Computed values

* Ba2TiMnO6 (P4/mmm): DFT-PBE (remark: not the ground state) density of states at the Fermi level 0.086 states/eV per atom, spin polarisation near the Fermi level 100 %, largest spin moment on one atom 2.408 μB
* NaReS4 (I41/amd): DFT-PBEsol hole mass (harmonic mean over directions) 0.640 m_e